Simulation summary

| formula | space group | functional | DOS(EF) [per eV per atom] |
|---|---|---|---|
| Ba2Ag2Au | C2/m | DFT-r2SCAN | 0.58 |
| orthorhombic Ba2MgAg | Cmcm | DFT-r2SCAN | 1.02 |
| hexagonal SrZn3Al2 | P6/mmm | DFT-r2SCAN | 0.27 |
| Fe13Si2 | P-1 | DFT-r2SCAN | 0.47 |
| orthorhombic AgAu2Zn3 | Cmmm | DFT-r2SCAN | 0.22 |
| tetragonal La2NiPt3Zn4 | P-4m2 | DFT-r2SCAN | 0.42 |
| monoclinic Y6BiP2Se3 | C2/m | r2SCAN+rVV10 | 0.32 |
| tetragonal Fe2RhPd | P4/mmm | DFT-r2SCAN | 0.52 |
| monoclinic Mn5Ru | C2/m | DFT-r2SCAN | 0.62 |
| ScVCu4Zn2 | P4/mmm | DFT-r2SCAN | 0.29 |
| monoclinic Cs2Au2Tl | C2/c | DFT-r2SCAN | 0.35 |
| monoclinic Ni2PtZn2 | C2/m | DFT-r2SCAN | 0.66 |